Calculated properties

| Formula | System | Method | Remark | Result |
|---|---|---|---|---|
| acid-promoted hydrolysis of the Si–C linkage in Si(OH)3–CH(SiH3)2 (model compound for SiC or SiCO) with aqueous H3O⁺ | 3 additional explicit water molecules, 1 M etchant, dissociative pathway | ωB97M-V/C-PCM//B3LYP-D4 | this method missed its lab check; no saddle was found, so a constrained structure stands in for it; probably too high, as the hydronium must stay beside the bond | free energy of the Si–O bond-forming transition state TS3 relative to the isolated reactants at 25 °C 129.9 kJ mol⁻¹ |
| Si–O bond cleavage in Si(OSiH3)(OH)2-OH (a cluster model of SiO2) by HF in aqueous solution | 3 additional explicit water molecules, 1 M etchant, associative mechanism | ωB97M-V/SMD//B3LYP-D4 | this method missed its lab check | Gibbs free energy change from the isolated reactants to transition state 3 (silicon–oxygen bond scission) at 25 °C 27.3 kJ mol⁻¹; product-complex free energy at 25 °C, referenced to the free reactants -4.5 kJ mol⁻¹ |
| aqueous cleavage of the Si-Si bond of SiH(OSiH3)2-SiH3 (a cluster model of silicon's native oxide) by water | extra explicit H2O: 3, medium: pure water, mechanism: associative | LC-ωPBE-D3(BJ)/SMD//B3LYP-D4 | this method missed its lab check; in ωB97M-V/SMD it lies below a neighboring minimum, so is no barrier from that side | G_rel of the 3rd TS (2 H transfers, T = 25 °C, separated reactants as reference) 72.1 kJ mol⁻¹ |
| reaction of the Ta2O5 model cluster TaO(OH)2-OTaO(OH)2 with two molecules of HF in water that breaks the Ta–O bond | 3 extra explicit H2O, [preassociated etchant] = 1 M, via initial coordination of the entering group to the metal | PBE0-D3(BJ)/SMD//B3LYP-D4 | this method missed its lab check; in ωB97M-V/SMD it lies below a neighboring minimum, so is no barrier from that side; includes the metal's uptake of water; the metal may hold too few waters; forms with a further bridge, which can be much lower, were left out | G_rel of the 3rd TS (2 H transfers, T = 25 °C, separated reactants as reference) -73.7 kJ mol⁻¹; free energy of the sixth transition state (Ta-O bond breaking) relative to the isolated reactants at 25 °C -86.9 kJ mol⁻¹ |
| aqueous cleavage of the Ga-O bond of Ga(OH)2(H2O)-OZn(OH)(H2O)2 (a cluster model of an oxide of In, Ga, Zn or Sn, such as IGZO or ITO) by oxalic acid | 3 extra explicit H2O, [etchant] = 1 M, incoming ligand coordinates to the metal first | ωB97M-V/SMD//B3LYP-D4 | this method missed its lab check; in ωB97M-V/SMD it lies below a neighboring minimum, so is no barrier from that side; includes the metal's uptake of water; the metal may hold too few waters; forms with a further bridge, which can be much lower, were left out | Gibbs free energy change at 25 °C from the isolated reactants to the third transition state (transfer of hydrogen) -39.4 kJ mol⁻¹ |
| aqueous cleavage of the Si-N bond of SiH3-NHSiH3 (a cluster model of hydrogen-rich nitride or polysilazane) by F⁻ | 3 additional explicit water molecules, 1 M etchant, associative mechanism | r2SCAN-D4/SMD//B3LYP-D4 | this method missed its lab check; no saddle was found, so a constrained structure stands in for it | Gibbs free energy change from the isolated reactants to transition state 3 (silicon–nitrogen bond scission) at 25 °C 69.9 kJ mol⁻¹ |
| Ge–O bond cleavage in GeCl2(OH)-OGeH3 (a cluster model of GeO2) by HF in aqueous solution | 3 additional explicit water molecules, 1 M etchant, associative mechanism | PBE0-D3(BJ)/SMD//B3LYP-D4 | this method missed its lab check; the vibrations don't confirm a saddle | Gibbs free energy change from the isolated reactants to transition state 3 (germanium–oxygen bond scission) at 25 °C 41.6 kJ mol⁻¹ |
| aqueous cleavage of the Zn-O bond of Zn(OH)(H2O)2-OGa(OH)2(H2O) (a cluster model of an oxide of In, Ga, Zn or Sn, such as IGZO or ITO) by oxalic acid | 3 extra explicit H2O, [etchant] = 1 M, incoming ligand coordinates to the metal first | r2SCAN-D4/SMD//B3LYP-D4 | this method missed its lab check; in ωB97M-V/SMD it lies below a neighboring minimum, so is no barrier from that side; a structure keeps a stray imaginary mode; includes the metal's uptake of water; the metal may hold too few waters; forms with a further bridge, which can be much lower, were left out | Gibbs free energy change at 25 °C from the isolated reactants to the third transition state (transfer of hydrogen) -75.6 kJ mol⁻¹ |